DFT results

Formula  Space group  System  measured  Method  Remark  Result
rock-salt PbTe  Fm-3m  (110) surface, 9.1 Å film  PbTe (Fm-3m): ionisation energy = 5 eV (photoemission threshold)  r2SCAN meta-GGA  -  E_vac − E_VBM 4.93 eV
hexagonal WCr₂  P6₃/mmc  -  -  MS-B86bl  doubtful: it includes the strain energy of another functional's geometry  E_f 0.19 eV atom⁻¹
(010)-oriented orthorhombic TiRu₃Al₂ surface  Cmmm  12.7 Å slab  -  r2SCAN+rVV10  -  DOS within ~0.2 eV of E_F 0.750 states/eV per atom
monoclinic Ag₃Sc₂AlO₆  C2/m  -  -  DFT (PBEsol)  -  E_f -2.23 eV atom⁻¹
(100)-oriented tetragonal PdGaAl surface  I4mm  5.0 Å slab  -  r2SCAN+D3(BJ)-ATM  -  surface energy per unit area 1.44 J/m²
(100)-oriented tetragonal La₂Y₂Ge₂O surface  I4/mmm  9.1 Å slab  -  HSE06 hybrid DFT  -  workfunction 3.05 eV
Nb4InC2Bi  P-6m2  (11-20) surface, 8.1 Å film  -  BEEF-vdW  -  DOS within ~0.2 eV of E_F 0.661 states/eV per atom
Ga4TeS3  Cm  sheet, 1 layer  -  r2SCAN+D3(BJ)  -  E_f -0.64 eV atom⁻¹